First-principles data

crystal & symmetry & system & theory & remark & result \\
\hline
β-Si3N4(0001) with 6.0 NH2 and 6.0 NH per nm² & - & band of the symmetric N-H stretch of hydrogen-bonded NH2 bonded to Si (one mode per cell) at the reacting site after the step Ru(dmbd)(CO)3 → Ru(dmbd)(CO)2* + CO (dmbd = 2,3-dimethylbutadiene), 1.5 nm² cell & rev-vdW-DF2 & not checked against measurements; the product may have lower forms & infrared intensity (per cell, field normal to the surface) 17 km/mol \\
alpha-quartz silicon dioxide & P3$_{2}$21, no. 154 & ($\mathrm{As_{Si}}$–$\mathrm{Sn_{Si}}$) defect complex, charge 0, spin 1/2, about C1 symmetry, nucleus: Sn with 4 O at 1.90 to 1.93 Å, part of the defect, 3.25 Å from the atom with the most spin & DFT-HSE06 & this charge is never the stable one; the isotropic part lacks core polarization & isotropic ¹¹⁹Sn hyperfine coupling a -30.5 MHz; axial ¹¹⁹Sn hyperfine coupling b (A∥ = a + 2b) -1.19 MHz \\
elementary step SiH$_{3}$Cl* → SiH$_{3}$* + Cl* on the Si termination of tetragonal WSi$_{2}$(112) at 16.9 nm⁻² F precoverage & - & simulation cell of 1.24 nm² in the surface plane & optB88-vdW//rev-vdW-DF2 & the same calculation in rev-vdW-DF2 missed its lab check on clean surfaces' barriers; the surface itself rearranges; the layer rearranges into a higher form than its reference, and a lower one may exist; the layer has a lower arrangement that the search missed; may include a further rebuilding of the surface & reverse activation barrier from the separately adsorbed products 3.22 eV \\
MnCl2(10-14) & - & reaction Mn* + 2 Cl* + 2 Hacnac(g) → Mn vacancy + Mn(acnac)2(g) + 2 HCl(g) (acnac = 4-iminopent-2-en-2-olate) at a top Mn atom (originally bonded to 5 Cl), 1.58 nm² cell & RPBE//r2SCAN+rVV10 & r2SCAN+rVV10 missed its lab check on which materials etch; a structure isn't fully relaxed; another spin state is close in energy & overall reaction energy per atom removed 1.49 eV \\
bare Rh(111) surface & - & band of the C-H stretch of CH2 bonded to C and two Rh (mixed with the C-H stretch of CH3 bonded to C; the higher in wavenumber of 2 such; one mode per cell) at the reacting site before the step Et* + H* → C2H6 (earlier: C2H6 dissociates at a bond to H), lateral cell size 1.0 nm² & r2SCAN+rVV10 & not checked against measurements & infrared intensity (per cell, field normal to the surface) 4.4 km/mol \\
(111) surface of iridium with 25% of its fcc hollows occupied by oxygen in a 2×2 superstructure & - & Ge atom (bonded to 4 Cl, and to O of the surface) of intact adsorbed GeCl4, surface coverage 0.98 nm⁻² & r2SCAN on r2SCAN+rVV10 geometries & at best metastable, as a reacted form is lower & Bader charge of Ge (ground state) 1.95 e; Bader charge of Ge (with the core hole, counting its charge) 1.82 e; adsorbate's gain of Bader electrons with the core hole (which overstates the charge transfer) 0.91 \\
titanium disilicide (TiSi$_{2}$) & Cmcm, no. 63 & point defect $\mathrm{S_{i}}$, 1 bar S$_{2}$ atmosphere, in the absence of compound formation & r2SCAN+rVV10 on rescaled r2SCAN geometries & not checked against measurements & log10 of the solubility in S atoms per host atom (100 °C) -61.9; log10 of the solubility in S atoms per host atom (400 °C) -36.5; log10 of the solubility in S atoms per host atom (800 °C) -24.7 \\
atomic Al adsorbed on Al-terminated γ-TiAl(110) precovered with 15.3 Al per nm² & - & simulation cell of 1.37 nm² in the surface plane & r2SCAN+rVV10//rev-vdW-DF2 & the same calculation in rev-vdW-DF2 missed its lab check on clean surfaces; the slab's lower magnetic state isn't used & formation energy (against Al(s)) -0.05 eV; change in adsorption energy from the clean surface (positive if weaker) -0.35 eV \\
W on the Al site at the (112)[1$\bar{1}$0] symmetric tilt grain boundary of θ-CuAl$_{2}$ & - & solute coverage 1.21 atoms/nm² & RPBE & not checked against measurements; may include another fault beside the boundary; a lower structure may exist & segregation energy from the same sort of site in bulk CuAl2 (negative if bound) (most stable site) -0.61 eV \\
amorphous multicomponent oxide with In, Ga and Zn cations in a mole ratio of 1:4:1 & - & Ga atom (bonded to 4 O; 3.75 Å from the defect) at interstitial H (charge +1; as a hydroxyl; nearest metals Ga at 2.4 Å, Zn at 2.5 Å, In at 2.6 Å, In at 2.8 Å and Zn at 3.4 Å) & LAK on r2SCAN geometries & such values missed their lab check; a learned potential made the glass; the sign means little, as η is near 1 & quadrupole coupling C_Q of ⁷¹Ga -16.8 MHz \\
interstitial Mg in amorphous TiB$_{2}$ & - & largest interstitial voids as initial sites, relaxed, arithmetic mean over sites & RPBE on r2SCAN geometries & the same calculation in r2SCAN missed its lab check; a learned potential made the glass; the glass settled further at some sites; other atoms move most in some hops; an estimate, as the glass settled further at some sites; single hops understate the barrier to diffusion & solution energy at the easiest hop's saddle (against bulk Mg) 4.22 eV \\
gas-phase dissociation Ta(NtBu)F → Ta(NtBu) + F & - & - & CCSD(T)//ωB97X-D3(BJ) & not checked against measurements & bond dissociation energy at 0 K 6.09 eV \\
tantalum mononitride (TaN) & Fm$\bar{3}$m, no. 225 & freestanding 0.64-nm-thick (111)-oriented thin film, 5 atomic planes, both outermost planes Ta, [10$\bar{1}$] transport at 300 K & PBEsol on rescaled r2SCAN geometries & not checked against measurements & ballistic conductance per width (Fermi level shifted by -0.2 eV) 5.20 G₀/nm; ballistic conductance per width (Fermi level shifted by -0.1 eV) 4.88 G₀/nm; ballistic conductance per width (Fermi level shifted by +0.1 eV) 7.38 G₀/nm; ballistic conductance per width (Fermi level shifted by +0.2 eV) 7.83 G₀/nm \\
vapor-phase conversion of Pt(CH$_{3}$)$_{2}$(CO)$_{2}$ into Pt(SiH$_{2}$Cl)(CH$_{3}$)$_{2}$Cl(CO)$_{2}$ via SiH$_{2}$Cl$_{2}$ oxidative addition & - & - & PW6B95-D3(BJ)//ωB97X-D3(BJ) & the same calculation in ωB97M-V missed its lab check on transition metals' reaction enthalpies; the path may end in a higher isomer of the product & reaction enthalpy at 298 K 57.6 kJ/mol \\
(CH$_{3}$)$_{3}$CNH$_{2}$* dissociation to (CH$_{3}$)$_{3}$CNH* + H* on CH$_{2}$CHCH$_{2}$/Mo(110) with 2.7 CH$_{2}$CHCH$_{2}$ species/nm² & - & simulation cell of 1.12 nm² in the surface plane & harmonic transition-state theory on r2SCAN+rVV10//rev-vdW-DF2 & the same calculation in rev-vdW-DF2 missed its lab check on clean surfaces' barriers; the barrier may be too high, as the path starts above the reactants' lowest state; may be too fast, as any rise to the separated fragments isn't counted & log10 of the forward rate constant in s⁻¹ (200 °C) 4.9; log10 of the forward rate constant in s⁻¹ (300 °C) 6.3; log10 of the forward rate constant in s⁻¹ (400 °C) 7.3 \\
amorphous Ga-Zn-O with Ga:Zn = 1:1 & - & Ga atom (with a share of the trapped electrons; neighbours O at 1.89, 1.89 and 1.95 Å; nearest metal Ga at 2.64 Å; 1.67 Å from the defect) at an O vacancy (charge 0; the missing O was bonded to 3 Ga; nearest metals Ga at 1.6 Å, Ga at 1.7 Å, Ga at 2.4 Å, Zn at 3.0 Å and Zn at 3.4 Å) & HSE06 on r2SCAN geometries & such values missed their lab check; a learned potential made the glass & quadrupole coupling C_Q of ⁷¹Ga -17.0 MHz; field-gradient asymmetry η 0.57 \\
polar orthorhombic (Pca21) Hf0.5Zr0.5O2 with La on 6.25% of the cation sites and Cl on 3.12% of the anion sites & - & stress-free, one quasi-random Hf15Zr15La2O62Cl2 cell & r2SCAN+rVV10 & not checked against measurements & mean optical permittivity 4.93 \\
orthorhombic (Pca2_1) HfO$_{2}$(001) ferroelectric capacitor with Mo(110) electrodes at zero bias & - & 8 cation planes thick, bcc Mo strained to fit the film, abrupt single-domain model, polarization counted from cubic fluorite, with 1 O removed for each outermost cation at its top interface & PBEsol on r2SCAN+rVV10 geometries & not checked against measurements; an energy is sensitive to the k-mesh & energy difference between the polarities (polarized up minus down) 0.37 J/m² \\
wurtzite ZnO & P63mc & Cu on Zn's site next to interstitial Li, charge +1, spin 1/2, about C1 symmetry, nucleus: O with 4 Zn at 1.96 to 1.98 Å, 4.79 Å from the atom with the most spin & r2SCAN on HSE06 geometries & in a test radical the isotropic part was over 25% off the all-electron value & isotropic ¹⁷O hyperfine coupling a -1.83 MHz; axial ¹⁷O hyperfine coupling b (A∥ = a + 2b) -1.14 MHz \\
Zr(N(CH$_{3}$)$_{2}$)4(g) + CH$_{3}$(g) → Zr(CH$_{3}$NCH$_{2}$)(N(CH$_{3}$)$_{2}$)3(g) + CH$_{4}$(g) & - & - & ωB97X-D3(BJ) & - & activation entropy at 298 K and 1 bar (from separated reactants, doublet path) -125.9 J/(mol K); zero-point contribution to the activation enthalpy (from separated reactants, doublet path) -2.2 kJ/mol \\
a shorted capacitor of tetragonal (P42/nmc) Hf0.5Zr0.5O2 (100) between RuAl(110) electrodes & - & 8 cation planes thick, ordered alloy, clamped to the polar phase's lattice, pseudocubic indices, fourfold axis in the plane along the polar phase's long axis, CsCl-type RuAl strained to fit the film, abrupt single-domain model, planes counted from an interface, mean of both sides & r2SCAN+rVV10 & not checked against measurements & mean cation Bader charge in cation plane 1 2.41 e; mean cation Bader charge in cation plane 2 2.66 e; mean cation Bader charge in cation plane 3 2.67 e; mean cation Bader charge in cation plane 4 2.67 e \\
wurtzite gallium(III) nitride & P6$_{3}$mc, no. 186 & ($\mathrm{F_{N}}$–$\mathrm{Ge_{Ga}}$) defect complex, total magnetic moment 0 μB for q = +3 and 1 μB for q = +2 & DFT-HSE06 & one charge is never the lowest (negative U); the pair isn't bound at some charges & mass-weighted displacement ΔQ between the charge states (+3/+2) 3.96 amu^½ Å; largest displacement of an atom between the charge states (+3/+2) 0.79 Å \\
hydroxylated monoclinic HfO$_{2}$ (001) facet with 7.6 μ-OH groups per nm² & - & O atom (bonded to H and C; donating an H bond to O) of intact adsorbed HCOOH, surface coverage 0.95 nm⁻² & HSE06 ΔSCF on r2SCAN+rVV10 geometries & not checked against measurements; at best metastable, as a reacted form is lower & core-level O 1s binding-energy shift (relative to O bonded to H and C in gaseous HCOOH) -1.59 eV \\
oxidative attack of H$_{2}$O$_{2}$ on the In–As bond of the In(OH)$_{2}$(H$_{2}$O)–AsH$_{2}$ cluster model of InAs in water & - & 3 more waters included explicitly, 1 mol dm⁻³ etchant, oxidation proceeds stepwise & r2SCAN-D4/SMD//B3LYP-D4 & this method missed its lab check; includes the metal's uptake of water; the metal may hold too few waters & Gibbs energy of the intermediate relative to the separated reactants (with the bond whole and no new group other than water on the metal after the oxidant has split, 25 °C) -272.0 kJ/mol; Gibbs energy of the second transition state relative to the separated reactants (In-As breaks, 25 °C) -267.0 kJ/mol \\